Calculated properties

MgCd4HgSe4S2 in Cm
functional: LAK
remark: doubtful: it includes the strain energy of another functional's geometry
energy of mixing from MgCd4HgSe6 and MgCd4HgS6 in the Cm structure: 12.83 meV/atom